compound; symmetry; system; method; remark; result
zircon-type lutetium orthovanadate; -; oxygen-site fluorine (F(O)); r2SCAN with HSE06 band edges; further charges may be stable; "zero phonon line (hole capture at charge 0) 3.48 eV; relaxation energy (hole capture at charge 0) 1.07 eV; mean phonon energy (hole capture at charge 0) 80 meV; lower bound on the Huang Rhys factor (hole capture at charge 0) 13.4; classical barrier to nonradiative capture (hole capture at charge 0) 1.35 eV; emission peak if radiative (hole capture at charge 0) 2.40 eV"
Li3HoSb2; P-3m1; Li vacancy, site 1a at 0 0 0, in the growth that favours it most; r2SCAN with HSE06 band edges; Its formation energy is below zero at every Fermi level, so either the crystal takes up this defect in bulk, or a competing phase that would limit it isn't listed; "formation energy with Fermi level at valence band top (charge 0) -0.20 eV; formation energy with Fermi level at valence band top (charge -1) -0.19 eV"
Ni2.167Mn0.833V2O8; Cmce; random alloy; r2SCAN+U; -; "mixing energy 3.8 meV/atom; interaction parameter 0.082 eV per shared site; density 4.68 g/cm³; volume above Vegard's law -0.2 %"
BiInO3; C2/c; (111) surface, ending in half a plane of O over Bi; r2SCAN; -; "filled surface states above valence top 0.22 eV; tensile surface stress averaged over directions 1.4 N/m"
rhombohedral tungsten disulfide; -; tungsten antisite on the sulfur site (W(S)), lattice site 3a (0 0 0.42), growth environment most favourable for its incorporation; r2SCAN+rVV10 with HSE06 band edges; further charges may be stable; formation energy with Fermi level in mid gap 5.05 eV
AgZnPS4; Pna21; zinc-site cobalt (Co(Zn)), under the most favorable growth conditions for the defect; r2SCAN with HSE06 band edges; further charges may be stable; formation energy with Fermi level in mid gap 0.08 eV
In3GaN4; Cm; indium antisite on the gallium site (In(Ga)), equilibrated with the crystal's decomposition phases; r2SCAN with HSE06 band edges; Its formation energy is below zero at every Fermi level, so either the crystal takes up this defect in bulk, or a competing phase that would limit it isn't listed; formation energy with Fermi level at valence band top (charge 0) -0.41 eV
Rh2O3; Pbcn; (010) surface, ending in O over 2 O; r2SCAN; -; outer atoms move out from slab middle (O) -0.11 Å